Computed values

Within r²SCAN, AlSb (F-43m) with C on 3.12% of the Sb sites (5.4×10²⁰ cm⁻³) (periodic array of neutral dopants, at the undoped r2SCAN+rVV10 lattice, no spin-orbit coupling) (remark: not checked against measurements) is found to have a conduction band edge shift ΔE_c on doping (lowest split level) of -0.036 eV, a spectral weight of the lowest level of the split conduction band edge of 57 %, a doping-induced shift of the second-lowest level of the split conduction band edge of 0.078 eV and an unfolding weight of the second CBM sublevel in order of increasing energy of 34 %.

Within LAK on r²SCAN geometries, GaAlAs2:C (P-4m2, [C] = 6.8×10²⁰ cm⁻³, 6.25% of Ga sites) (ordered alloy, neutral dopants in a periodic supercell, undoped r2SCAN lattice parameters, without SOC) (remark: not checked against measurements; the conduction band edge is ill-defined) is found to have an energy shift upon doping of the lowest majority-spin level of the split conduction band minimum of -1.091 eV, a percentage spectral weight in the lowest-lying majority-spin level of the split conduction band bottom of 18 %, an energy shift upon doping of the second-lowest majority-spin level of the split conduction band minimum of -0.095 eV, a w_2 of the split conduction band minimum (majority spin) of 43 %, a majority-spin shift of the third-lowest conduction-band-edge sublevel upon doping of 0.100 eV and a spectral weight of the third-lowest CBM-derived level (majority spin) of 17 %.

SiGe (F-43m) with O replacing 3.12% of the Ge atoms (7.3×10²⁰ cm⁻³) (ordered alloy, periodic array of neutral dopants, at the undoped r2SCAN lattice, site symmetry mm2, no spin-orbit coupling) was studied in HSE06 on r²SCAN geometries (remark: not checked against measurements), where its conduction band edge shift ΔE_c on doping (lowest split level) equals -0.013 eV, its spectral weight of the lowest level of the split conduction band edge equals 82 %, its doping-induced shift of the second-lowest level of the split conduction band edge equals 0.127 eV and its unfolding weight of the second CBM sublevel in order of increasing energy equals 10 %.

2H-phase WSe2 (P63/mmc) with 4.17% Sn-for-W substitution (dopant concentration 6.7×10²⁰ cm⁻³) (layered bulk, ordered neutral dopant array, undoped-host r2SCAN+rVV10 cell, -6m2 site, no SOC) was studied in TASK on r²SCAN+rVV10 geometries (remark: not checked against measurements; another form is close in energy, and other methods may prefer it), where its energy shift upon doping of the lowest majority-spin level of the split conduction band minimum equals -0.365 eV, its percentage spectral weight in the lowest-lying majority-spin level of the split conduction band bottom equals 10 %, its energy shift upon doping of the second-lowest majority-spin level of the split conduction band minimum equals -0.302 eV, its w_2 of the split conduction band minimum (majority spin) equals 8 %, its majority-spin shift of the third-lowest conduction-band-edge sublevel upon doping equals -0.097 eV and its spectral weight of the third-lowest CBM-derived level (majority spin) equals 36 %.

AlAs (F-43m) with Si on 3.12% of the As sites (6.8×10²⁰ cm⁻³) (periodic array of neutral dopants, at the undoped r2SCAN lattice, no spin-orbit coupling) was studied in TASK on r²SCAN geometries (remark: not checked against measurements), where its conduction band edge shift ΔE_c on doping (lowest split level) equals 0.014 eV, its spectral weight of the lowest level of the split conduction band edge equals 67 %, its doping-induced shift of the second-lowest level of the split conduction band edge equals 0.073 eV and its unfolding weight of the second CBM sublevel in order of increasing energy equals 33 %.

2H-phase WS2 (P63/mmc) with 4.17% Sn-for-W substitution (dopant concentration 7.7×10²⁰ cm⁻³) (layered bulk, neutral dopants in a periodic supercell, undoped r2SCAN+rVV10 lattice parameters, without SOC) was studied in TASK on r²SCAN+rVV10 geometries (remark: not checked against measurements; its carriers are neither clearly free nor bound), where its conduction band edge shift ΔE_c on doping (lowest split level) equals -0.279 eV, its spectral weight of the lowest level of the split conduction band edge equals 9 %, its doping-induced shift of the second-lowest level of the split conduction band edge equals -0.147 eV, its unfolding weight of the second CBM sublevel in order of increasing energy equals 15 %, its energy change from undoped to doped crystal for the third-lowest sublevel of the conduction band minimum equals 0.006 eV and its third-lowest split CB-edge level spectral weight equals 34 %.